DFT results

When LaPd6As4 (P-6m2) is calculated with r2SCAN meta-GGA, the density of states at the Fermi level is 0.46 per eV per atom.
We ran r2SCAN meta-GGA on Ag6In2Al (C2/c) and found that its density of states at the Fermi level is 0.30 per eV per atom.
When Bi3TeS2 (P-3m1) is calculated with r2SCAN+rVV10, the density of states at the Fermi level is 0.041 per eV per atom.
When CuIn2AsS2 (I-4m2) is calculated with r2SCAN meta-GGA, the density of states at the Fermi level is 0.004 per eV per atom.
We ran r2SCAN meta-GGA on Au4Al (P213) and found that its density of states at the Fermi level is 0.28 per eV per atom.
We ran r2SCAN meta-GGA on ScHf5Ru4 (P4/mmm) and found that its density of states at the Fermi level is 0.31 per eV per atom.
When FeCuAl2 (P4/mmm) is calculated with r2SCAN meta-GGA, the density of states at the Fermi level is 0.44 per eV per atom.
When Sr3Ir2In2 (Pbcm) is calculated with r2SCAN meta-GGA, the density of states at the Fermi level is 0.39 per eV per atom.
We ran r2SCAN meta-GGA on Ca5Ge3H (I4/mcm) and found that its density of states at the Fermi level is 0.45 per eV per atom.
We ran r2SCAN meta-GGA on Sc5HfIn6 (Immm) and found that its density of states at the Fermi level is 0.52 per eV per atom.
We ran r2SCAN meta-GGA on Nb6Mo5Cu (Immm) and found that its density of states at the Fermi level is 0.68 per eV per atom.
We ran r2SCAN meta-GGA on NiAu14Sn (Amm2) and found that its density of states at the Fermi level is 0.36 per eV per atom.